Calculated properties

Task: estimate the r²SCAN result for the Ti<sub>2</sub>VO<sub>5</sub>(110) surface (No. 63).
Answer: surface energy 0.90 J/m²

Q: What does r²SCAN+rVV10 give for the NiIn<sub>8</sub>Se<sub>6</sub>(130) surface (No. 58) (no spin)?
A: The surface energy is 0.53 J/m².

Q: What does r²SCAN give for the Zr<sub>2</sub>Ti<sub>19</sub>Al<sub>39</sub>(010) surface (No. 25)?
A: The surface energy is 1.90 J/m².

Q: What does r²SCAN give for the Ga<sub>5</sub>Al<sub>4</sub>SbAs<sub>6</sub>P<sub>2</sub>(110) surface (No. 44)?
A: The surface energy is 0.87 J/m².

Q: What does r²SCAN give for the ThNi<sub>2</sub>Ir<sub>3</sub>(10-10) surface (No. 191) (no spin)?
A: The surface energy is 2.47 J/m².

Q: What does r²SCAN give for the (100) surface of YCu8 (Immm)?
A: The surface energy is 1.58 J/m².

Q: What does r²SCAN give for the (111) surface of Nb5WOs2 (P-4m2)?
A: The surface energy is 3.05 J/m².

Q: What does r²SCAN give for the Cu<sub>15</sub>CdZnB<sub>15</sub>S<sub>32</sub>(011) surface (No. 1)?
A: The surface energy is 0.37 J/m².